{"formula": "Ga₃Te₄", "sg": "Fd-3m, No. 227", "xc": "revPBE", "N(E) within ~0.4 eV of EF [states/eV per atom]": 0.307}
{"formula": "Ga₆PNAs₃Sb", "sg": "P1, No. 1", "case": "Ge dopant on an As site (Ge_As) (site 3 of 3), sublattice concentration 1/12", "xc": "DFT (LDA)", "N(E) within ~0.4 eV of EF [states/eV per atom]": 0.114}
{"formula": "Be₂YNbSi₂", "sg": "P-3m1, No. 164", "case": "neutral missing Y atom (V_Y), 24-site supercell", "xc": "DFT-PBE", "N(E) within ~0.4 eV of EF [states/eV per atom]": 0.327}
{"formula": "delta′-NbN", "sg": "P63/mmc", "case": "neutral N vacancy, 36-atom cell", "xc": "DFT-PBEsol", "N(E) within ~0.4 eV of EF [states/eV per atom]": 0.294}